## gaseous F2, name: fluorine
binary-encounter-Bethe (BEB) theory on Hartree-Fock orbitals with an ωB97M-V threshold results
remark: not checked against measurements
total electron-impact ionization cross section at 500 eV: 1.58 Å²
total electron-impact ionization cross section at 1000 eV: 1.02 Å²